When an O atom (bonded to 3 Ga; 3.75 Å from the defect) at an O vacancy holding one H (charge +1; as H on metal; the missing O was bonded to 2 Ga; nearest metals Ga at 1.8 Å, Ga at 2.4 Å, Zn at 2.7 Å, Ga at 2.9 Å and Zn at 3.0 Å) in amorphous In-Ga-Zn oxide (In:Ga:Zn = 1:4:1) is calculated with HSE06 on r2SCAN geometries (remark: such values missed their lab check; a learned potential made the glass), the quadrupole coupling C_Q of ¹⁷O is 5.31 MHz.